Pca2_1 HfO$_2$ (100) slab in vacuum (2 cation layers), polar axis: c, surface substitution: one O by 2 F, substitutions per face: 2, cell area: 25 Å² by one-shot HSE06 on r2SCAN+rVV10 orbitals and geometries (remark: not checked against measurements; the k-mesh can miss a band edge) → electron affinity (from the bulk band edge, mean of both faces) 4.21 eV
unsupported 8-cation-layer ZrO$_2$ (112) slab cleaved from the tetragonal P42/nmc phase, indices for (a, b, c) = (3.6, 3.6, 5.2) Å, 3 HF(ads) per 37 Å² on each side by r2SCAN+rVV10 (remark: not checked against measurements; it may have no barrier to the lower form; sensitive to the arrangement of H; only metastable; the k-mesh can miss a band edge) → electron affinity (from the bulk band edge, mean of both faces) 3.41 eV
unsupported (100) nanosheet comprising 6 cationic layers of orthorhombic Pbcn-Hf$_{0.5}$Zr$_{0.5}$O$_2$, hkl relative to a 4.9 Å × 5.7 Å × 5.2 Å cell, alternating Hf and Zr cation planes, unpassivated by r2SCAN+rVV10 (remark: not checked against measurements; the k-mesh can miss a band edge) → electron affinity (from the bulk band edge, mean of both faces) 2.74 eV